DFT results

Calculations on the V_Ag⁰ defect (15-fold site) in Ag4Zn3 intermetallic in #65 (28 atoms per supercell) with DFT-PBEsol yield a density of electronic states g(E) within roughly 0.4 eV on either side of the Fermi level of 0.319 states/eV per atom.

With MS-PBEl, we obtain for the V_Au⁰ defect in HfAuZn4 intermetallic in #191 (36 atoms per supercell) a density of electronic states g(E) within roughly 0.4 eV on either side of the Fermi level of 0.362 states/eV per atom.

Calculations on WZnAl2 intermetallic in #119 with DFT-r2SCAN yield a density of electronic states g(E) within roughly 0.4 eV on either side of the Fermi level of 0.152 states/eV per atom.

Calculations on the V_Ni⁰ defect in Mo7Ni intermetallic in #229 (32 atoms per supercell) with DFT-HSE06 (remark: doubtful: the average over energy may be far from the value at the Fermi level itself, and can even change the other way) yield a density of electronic states g(E) within roughly 0.4 eV on either side of the Fermi level of 0.612 states/eV per atom.

With DFT-PBEsol, we obtain for the Al_Ga⁰ defect in Sr2GaAl7 intermetallic in #115 (40 atoms per supercell) a density of electronic states g(E) within roughly 0.4 eV on either side of the Fermi level of 0.278 states/eV per atom.

With DFT-PBEsol, we obtain for Pb substituting for Au in B11 TiAu in P4/nmm (1 in 16) (remark: doubtful: the average over energy may be far from the value at the Fermi level itself, and can even change the other way) a density of electronic states g(E) within roughly 0.4 eV on either side of the Fermi level of 0.596 states/eV per atom.

Calculations on the V_Rh⁰ defect (site 2 of 2) in IrRh2Zn intermetallic in #119 (32 atoms per supercell) with DFT-PBEsol yield a density of electronic states g(E) within roughly 0.4 eV on either side of the Fermi level of 0.911 states/eV per atom.

With r²SCAN+rVV10, we obtain for Ba4Co3NiGa8 in Cm a density of electronic states g(E) within roughly 0.4 eV on either side of the Fermi level of 0.698 states/eV per atom.

With r²SCAN+rVV10, we obtain for the Si_Mg⁰ defect in MgNiSi (magnesium nickel silicide) in #129 (48 atoms per supercell) a density of electronic states g(E) within roughly 0.4 eV on either side of the Fermi level of 0.474 states/eV per atom.

Calculations on MoCrC (molybdenum chromium carbide) in #156 with DFT-PBEsol yield a density of electronic states g(E) within roughly 0.4 eV on either side of the Fermi level of 0.708 states/eV per atom.

Calculations on Ga substituting for B in MoB3 in R-3m (1 in 24) with DFT-PBEsol yield a density of electronic states g(E) within roughly 0.4 eV on either side of the Fermi level of 0.139 states/eV per atom.

With vdW-DF3-opt1, we obtain for Mg5AuZn2 intermetallic in #140 a density of electronic states g(E) within roughly 0.4 eV on either side of the Fermi level of 0.307 states/eV per atom.

With DFT-HSE06, we obtain for a neutral Co-on-Nb antisite (next to 3 Co, 9 Cu, 1 Nb and 3 Ta) in TaNbCo2Cu2 in Cm (36-atom cell) a density of electronic states g(E) within roughly 0.4 eV on either side of the Fermi level of 0.646 states/eV per atom.

With optPBE-vdW, we obtain for the V_Fe⁰ defect in HfRu2FeC (hafnium ruthenium iron carbide) in #123 (30 atoms per supercell) a density of electronic states g(E) within roughly 0.4 eV on either side of the Fermi level of 0.610 states/eV per atom, a DOS spin polarization near E_F of -2.04 %, a total spin moment per cell of 0.946 μB and a max. atomic spin moment m_s of 0.785 μB.

Calculations on Ru3Ni2Cu in C2 with HSEsol yield a density of electronic states g(E) within roughly 0.4 eV on either side of the Fermi level of 0.800 states/eV per atom.

With MVS, we obtain for B20 NiSi a density of electronic states g(E) within roughly 0.4 eV on either side of the Fermi level of 0.314 states/eV per atom.

Calculations on the Zr_Au⁰ defect in ZrAuGa2 intermetallic in #123 (32 atoms per supercell) with DFT-PBEsol yield a density of electronic states g(E) within roughly 0.4 eV on either side of the Fermi level of 0.383 states/eV per atom.

Calculations on MoNiAl10 intermetallic in #148 with r²SCAN+rVV10 yield a density of electronic states g(E) within roughly 0.4 eV on either side of the Fermi level of 0.474 states/eV per atom.

Calculations on the Pb_Sn defect in YRh2Sn intermetallic in #123 (1 out of 8) with TM yield a density of electronic states g(E) within roughly 0.4 eV on either side of the Fermi level of 0.596 states/eV per atom.

With optB88-vdW, we obtain for the Ca_Mg defect in MgSc3Ir2 intermetallic in #123 (1 out of 4) a density of electronic states g(E) within roughly 0.4 eV on either side of the Fermi level of 0.672 states/eV per atom.

With PBEsol+SOC, we obtain for the Ca_Al⁰ defect (12-fold site) in CaMn4Al8 intermetallic in #71 (26 atoms per supercell) a density of electronic states g(E) within roughly 0.4 eV on either side of the Fermi level of 0.800 states/eV per atom, a total spin moment per cell of 0.078 μB, a max. atomic spin moment m_s of 0.076 μB and a maximum on-site orbital magnetic moment (absolute value) of 0.001 μB.

Calculations on Ag4Al7 intermetallic in #1 with DFT (LDA) yield a density of electronic states g(E) within roughly 0.4 eV on either side of the Fermi level of 0.312 states/eV per atom.

With optB86b-vdW, we obtain for BaMgAu2Ga intermetallic in #119 a density of electronic states g(E) within roughly 0.4 eV on either side of the Fermi level of 0.531 states/eV per atom.

With optPBE-vdW, we obtain for the Mn_Rh defect in CsCl-type InRh in #221 (1 out of 16) a density of electronic states g(E) within roughly 0.4 eV on either side of the Fermi level of 0.478 states/eV per atom.